Computed values

trigonal MgSn2Zn9O12 in P31m
functional: MACE-MPA-0 (machine-learned potential)
remark: doubtful: the cell and its end members may not have kept one structure
energy of mixing from MgZn3O4 and SnZn3O4 in the P3m1 structure: 30.91 meV/atom